Calculated properties

When Cu3 V1 in No. 221 (in the VIr₃ lattice) is calculated with DFT (PBEsol), the net spin moment is 0.77 Bohr magnetons per atom. We ran DFT (r2SCAN) on Fe3 La1 O9 Sr2 in No. 164 (ε_biax = -1% in the (0001) plane) and found that its net spin moment is 0.79 Bohr magnetons per atom. We ran DFT (r2SCAN) on F6 Mo1 Na1 Tl2 in No. 225 and found that its net spin moment is 0.30 Bohr magnetons per atom. We ran r2SCAN+rVV10 on CoPd4In in Cmmm and found that its net spin moment is 0.42 Bohr magnetons per atom.